{"formula": "H₂S on Ru(0001) precovered with 0.25 ML O in hcp sites, (2×2) cell", "case": "molecular adsorbate, areal density 0.99 nm⁻²", "xc": "RPBE", "shortest bond from adsorbate S to surface Ru [Å]": 2.45}